First-principles data

With LAK on r2SCAN geometries, we obtain for a Ga atom (bonded to 5 O; to 4 O without the defect; 3.17 Å from the defect) at an O vacancy (charge +2; the missing O was bonded to 2 Ga and 1 Zn; nearest metals Ga at 1.9 Å, Zn at 2.1 Å, Ga at 2.6 Å, Ga at 3.2 Å and Zn at 3.3 Å) in amorphous In-Ga-Zn oxide (In:Ga:Zn = 1:3:2) (remark: such values missed their lab check; a learned potential made the glass) a quadrupole coupling C_Q of ⁷¹Ga of -27.9 MHz.
Calculations on an In atom (bonded to 5 O at 2.07 to 2.20 Å) in In-Ga-Zn oxide (amorphous, 1:1:2 metal atomic ratio) (defect-free, melt-quenched sample 7) with r2SCAN with semicore states (remark: such values missed their lab check, which had only other elements; a learned potential made the glass) yield a quadrupole coupling C_Q of ¹¹⁵In of 152 MHz.
Calculations on CH3O/Ir(111) precovered with hfac at a density of 1.9 nm⁻² (1.61 nm² cell, hfac: hexafluoroacetylacetonate) with RPBE//rev-vdW-DF2 (remark: the same calculation in rev-vdW-DF2 missed its lab check on clean surfaces) yield a formation energy (against CH4(g), H2O(g) and H2(g)) of 2.10 eV.
Calculations on a surface Zr atom (bonded to 5 O, and to O of the adsorbate; 0.9 Å below the adsorbate-free surface's top heavy atom) beside reacted MeOH (split into CH3O (on Zr) and H (on O)) on clean m-ZrO2(001) (adsorption density 0.93 nm⁻²) with r2SCAN on r2SCAN+rVV10 geometries (remark: the surface is metastable, as it has a lower form; other products may be lower) yield a Bader charge of Zr (ground state) of 2.64 e and a Bader charge of Zr (with the core hole, counting its charge) of 2.68 e.
Calculations on the recoil ejection of GeCl2 from the surface of bare p(2×2) buckled-dimer (100) surface of germanium modified by adding 12.5 chlorine atoms per square nanometer (COM kick to GeCl2 along the outward normal, E_recoil = 3.313 eV, 2 Ge-Ge bonds to slab, group's Ge at depth 1.46 Å from topmost atom, A_cell = 1.28 nm², T = 0 K, one run) with r2SCAN molecular dynamics yield a magnetic moment within the GeCl2's atomic spheres (at 24.79 fs) of 0.00 μB, a magnetic moment within the GeCl2's atomic spheres (at 56.02 fs) of 0.00 μB, a magnetic moment within the GeCl2's atomic spheres (at 96.21 fs) of 0.00 μB, a magnetic moment within the GeCl2's atomic spheres (at 149.79 fs) of 0.16 μB, a magnetic moment within the GeCl2's atomic spheres (at 216.77 fs) of 0.10 μB and a magnetic moment within the GeCl2's atomic spheres (at 297.15 fs) of 0.08 μB.
Calculations on the transition state of the gas-phase abstraction RhH(CO)4 + Cl → Rh(CO)4 + HCl (doublet path) with ωB97X-D3(BJ) yield a magnitude of the imaginary frequency of 690 cm-1, a Rh-Cl distance (additional bond between the two reactants) of 2.81 Å, a Rh-Cl Mayer bond order (additional bond between the two reactants) of 0.48, a total Hirshfeld charge on the first reactant's atoms of 0.34 e and a net spin population on the first reactant's atoms of 0.70.
Calculations on the reaction TiF4* + H* → TiF3* + HF* on Si/Ti-terminated C54-TiSi2(131) (axes a < b < c) with harmonic transition-state theory on rev-vdW-DF2 (remark: this method missed its lab check on barriers; the saddle is only one stage's, and another may be higher; DFT didn't follow the whole path) yield a log10 of the forward rate constant in s⁻¹ (200 °C, per site at unit coverages) of 0.5, a log10 of the forward rate constant in s⁻¹ (300 °C, per site at unit coverages) of 2.9, a log10 of the forward rate constant in s⁻¹ (400 °C, per site at unit coverages) of 4.6 and a log10 of the backward rate constant in s⁻¹ (300 °C, per site at unit coverages) of 7.7.
With ωB97M-V/SMD//B3LYP-D4, we obtain for the aqueous cleavage of the In-P bond of InCl2(H2O)-PH2 (a cluster model of InP) by OH⁻ (3 further explicit waters, etchant at 1 mol/L, hydrolysis) (remark: this method missed its lab check; includes the metal's uptake of water; the metal may hold too few waters) a Gibbs energy of the product complex relative to the separated reactants (25 °C) of -19.6 kJ/mol.
Calculations on an O atom (bonded to 2 Ga and 1 Zn; 3.11 Å from the defect) at an O vacancy (charge 0; the missing O was bonded to 3 Ga; nearest metals Ga at 1.4 Å, Ga at 2.2 Å, Ga at 2.8 Å, Zn at 3.3 Å and Ga at 3.3 Å) in amorphous Ga-Zn oxide (Ga:Zn = 2:1) with DFT (r2SCAN) (remark: such values missed their lab check; a learned potential made the glass) yield a quadrupole coupling C_Q of ¹⁷O of 4.48 MHz and a field-gradient asymmetry η of 0.80.
Calculations on Ru at an interstitial site in Si2CN4 (Aea2, no. 41) with DD-RSH-CAM yield a distance from the Ru atom to its nearest neighbour, C (charge -4) of 1.95 Å.
With DFT (r2SCAN), we obtain for Al-substituting Mo at the [001] symmetric tilt Σ5 (210) grain boundary in CsCl-type RuAl (one solute per 1.19 nm² of boundary area) (remark: not checked against measurements) a segregation energy from a substitutional site in bulk RuAl (negative if bound) (most stable site) of -0.01 eV.
With hybrid DFT (HSE06), we obtain for a C-on-S substitution adjacent to a P-on-S substitution in 2H-MoS2 (P63/mmc, no. 194) (2H polytype, at the measured lattice, charge -1, C3v symmetry, local vibrational mode: the 2nd highest of 2) a harmonic wavenumber of 557 cm-1.
With PBEsol on HSE06 geometries, we obtain for substitutional In adjacent to substitutional Pt in Si (charge 0, spin 1/2, about Cs symmetry, nucleus: Si with 4 Si at 2.36 Å, 7.85 Å from the atom with the most spin, mean of 2 alike) a net spin on the atom (in its Voronoi cell) of 0.018 electrons.
Calculations on hydrogen interstitial in low-density a-InGaZnO4 with a density of 5.53 g cm⁻³ (mean over sites, EF = E_CBM, vs. ½H2) with DD-PBE0 (remark: a learned potential made the glass; not checked against measurements) yield a formation energy (charge +1) of -0.17 eV.
With LC-ωPBE-D3(BJ)/SMD//B3LYP-D4, we obtain for the Si–O bond-breaking reaction of SiF3-OHf(OH)3 (a molecular model of hafnium silicate) with HF and H3O⁺ acting together in water (1 M pre-complexed etchant, +3 explicit H2O, associative route, alternative to the lowest route found) (remark: this method missed its lab check; the metal has fewer neighbors than in many solids, so may react far more easily than its film; the metal may hold too few waters; forms with a further bridge, which can be much lower, were left out) a Gibbs energy barrier at 25 °C (largest rise from the reactants or any minimum reached first) of 40.9 kJ/mol.
With rev-vdW-DF2, we obtain for the reaction NHNH* → NHN* + H* on Rh(100) (remark: this method missed its lab check) an activation barrier from the adsorbed reactant of 1.14 eV and an energy of the transition state relative to the gas-phase reactant of -1.99 eV.
With HSE06 on r2SCAN+rVV10 geometries, we obtain for O-deficient, Mg-doped monoclinic Hf0.5Zr0.5O2 (P21/c), 6.25% of cation sites holding Mg and 3.12% of O sites empty for charge neutrality (in-plane cell vectors of the polar phase's (111) plane scaled by -2% biaxial strain, own orientation of lowest energy, one special quasi-random Hf15Zr15Mg2O62 cell) (remark: not checked against measurements; the monoclinic phase is strongly distorted) a highest filled level relative to the polar Pca21 film's (aligned at the anions) of -0.12 eV and a lowest empty level relative to the polar Pca21 film's (aligned at the anions) of -0.06 eV.
With TASK on r2SCAN+rVV10 geometries, we obtain for a shorted FeCAP made of (001)-oriented Pca21 Hf0.5Zr0.5O2 and Mo(110) electrodes (8 cation planes thick, ordered alloy, bcc Mo strained to fit the film, abrupt single-domain model, polarization counted from cubic fluorite, with Sr in place of all the outermost cations and 1 O removed for each outermost cation at its top interface, polarized away from the top interface) (remark: not checked against measurements) an out-of-plane electric field in the film (negative if it opposes the polarization) of -4.0 MV/cm.
With r2SCAN with semicore states, we obtain for an O atom (bonded to 1 In and 2 Ga at 1.81 to 2.04 Å) in amorphous In-Ga-Zn oxide (In:Ga:Zn = 1:4:1) (defect-free, quenched sample 5) (remark: such values missed their lab check; a learned potential made the glass) a quadrupole coupling C_Q of ¹⁷O of 4.33 MHz.
Calculations on interstitial F in an amorphous HfO2/amorphous SiO2 stack between TiN(001) electrodes with 1.7 extra O per nm² (2.6 Å inside the electrode from interface 1 (with the amorphous HfO2), 8.6×10¹³ per cm²) with hybrid DFT (HSE06) (remark: one site in one model) yield a Bader charge of the F atom of -0.85 e.
Calculations on Ru (Fm-3m) (under a constant hydrostatic pressure of 8 GPa) with DFT (r2SCAN) yield a lattice constant a of 3.756 Å.
Calculations on the reaction ZnBr2* → ZnBr2(g) at the added Zn atom (originally bonded to 5 F) on ZnF2(110) with one added ZnF2 unit (1.65 nm² cell) with RPBE//r2SCAN+rVV10 (remark: not checked against measurements) yield a desorption energy of the etch product of -0.05 eV.
Calculations on the SiH2N(CH3)2–H bond-breaking step SiH3N(CH3)2* → SiH2N(CH3)2* + H* on Si-terminated t-MoSi2(112) with 1.8 C6H6 nm⁻² preadsorbed (slab area 1.65 × 10⁻¹⁴ cm² per cell) with harmonic transition-state theory on RPBE//rev-vdW-DF2 (remark: an adsorbed state may be short-lived; the barrier may be too high, as the path starts above the reactants' lowest state; may be too fast, as any rise to the separated fragments isn't counted; the reactant is unbound in this method, so this means little) yield a log10 of the forward rate constant in s⁻¹ (200 °C) of 11.3, a log10 of the forward rate constant in s⁻¹ (300 °C) of 11.7 and a log10 of the forward rate constant in s⁻¹ (400 °C) of 12.1.
With optB86b-vdW on r2SCAN geometries, we obtain for Sn in solid solution in NbSi2 (P6222, no. 180) (chemical-potential range limited by precipitation of the pure elements or by vacancies forming spontaneously, without other compounds as competing phases) (remark: the same calculation in r2SCAN missed its lab check) an equilibrium activation energy of diffusion by Si vacancies, from its most stable site (Nb-rich) of 2.14 eV and an equilibrium activation energy of diffusion by Si vacancies, from its most stable site (Si-rich) of 2.94 eV.
Calculations on a neutral Sn atom on Ge's site in clean Ge(001)-(2×1) under −3.0% biaxial strain (slab model with a 1.20 nm² lateral cell) with HSE06-D3(BJ)//r2SCAN+rVV10 (remark: r2SCAN+rVV10 missed its lab check) yield a segregation energy from the ninth atomic layer to the top atomic layer (negative if favourable) of -0.56 eV, a segregation energy from the ninth atomic layer to the second atomic layer (negative if favourable) of -0.20 eV, a segregation energy from the ninth atomic layer to the third atomic layer (between the dimer rows) (negative if favourable) of -0.20 eV, a segregation energy from the ninth atomic layer to the fourth atomic layer (between the dimer rows) (negative if favourable) of -0.14 eV and a segregation energy from the ninth atomic layer to the sixth atomic layer (negative if favourable) of 0.01 eV.
With DFT (r2SCAN), we obtain for P_Si at the coincidence interface of Pnma NiSi(010) and WC-type TaN(0001) terminated by Ta (areal solute density 1/1.42 nm⁻², commensurate 5:19 surface cells, θ = 7.4°, ε(TaN) = 3.5%, -3%) (remark: this method missed its lab check; an idealized interface, with no sites tried inside the TaN; the host has moments that may be an artifact; the conductor would break within itself first) a Rice-Wang change in the work of separation per solute atom (negative if embrittling) (solute on the TaN fracture surface) of -0.67 eV and a change in the work of separation per area (solute on the TaN fracture surface) of -0.08 J/m².
Calculations on gaseous Sb(CF3)3 (name: tris(trifluoromethyl)antimony) with G0W0@ωB97X-D3(BJ)//ωB97X-D3(BJ) yield a binding energy of occupied level 1 (counted from the highest, with levels of like energy grouped) of 11.0 eV.
With ωB97M-V/SMD//B3LYP-D4, we obtain for neutral aqueous hydrolysis of Ti(OH)3–OTi(OH)3 (a cluster mimicking TiO2) at the Ti–O bond (1 extra explicit H2O, pure water with no added etchant, hydrolytic mechanism) (remark: this method missed its lab check; the change with temperature is unreliable; the metal has fewer neighbors than in many solids, so may react far more easily than its film; the metal may hold too few waters; ωB97M-V's barriers on metals are below measured ones; forms with a further bridge, which can be much lower, were left out) a Gibbs energy barrier at 80 °C (largest rise from the reactants or any minimum reached first) of 53.0 kJ/mol, a log10 of the Eyring rate per bond in s⁻¹ (80 °C, in pure water) of 5.0, a Gibbs energy barrier at 160 °C (largest rise from the reactants or any minimum reached first) of 66.4 kJ/mol and a log10 of the Eyring rate per bond in s⁻¹ (160 °C, in pure water) of 4.9.
Calculations on antimony replacing aluminum at the 60-degree (1/2)⟨110⟩ dislocation in Al (Fm-3m, no. 225) (b = 1/2⟨110⟩, line direction ⟨110⟩, slip plane (111), defect spacing of 8.5 Å along the line) with RPBE on PBEsol geometries (remark: the same calculation in r2SCAN missed its lab check) yield a binding energy to the dislocation (positive if they attract) of 0.48 eV.
With DD-PBE0 on HSE06 geometries, we obtain for a F-on-O substitution adjacent to an O monovacancy in rutile GeO2 (P42/mnm, no. 136) (charge 0, spin 1/2, about C2v symmetry, nucleus: O with 3 Ge at 1.88 to 1.89 Å, 4.37 Å from the atom with the most spin, mean of 4 alike) an isotropic ¹⁷O hyperfine coupling a of -7.74 MHz, an axial ¹⁷O hyperfine coupling b (A∥ = a + 2b) of -0.82 MHz, a quadrupole coupling eQVzz/h of ¹⁷O of 7.82 MHz and a net spin on the atom (in its Voronoi cell) of 0.005 electrons.
With rev-vdW-DF2, we obtain for the reaction IrCl(CO)* → IrCl* + CO* on Si-terminated IrSi(011) (axes b < a < c) precovered with 2.5 Cl per nm² (slab area 1.57 × 10⁻¹⁴ cm² per cell) a Ir-C distance in the transition state (breaking bond) of 2.59 Å, a magnitude of the transition state's imaginary frequency (rigid slab) of 125 cm-1, a net Bader charge on the adsorbate in the transition state of -0.88 e and a zero-point correction to the forward barrier of -0.02 eV.
Calculations on the etch reaction 1/2 Al2O3(s) + 3 HCl(g) + THF(g) → AlCl3(THF)(g) + 1.5 H2O(g) of Al2O3(s) (R-3c) with rev-vdW-DF2//r2SCAN+rVV10 (remark: only r2SCAN+rVV10 has a lab check's verdict) yield an overall reaction energy per atom removed of -0.13 eV.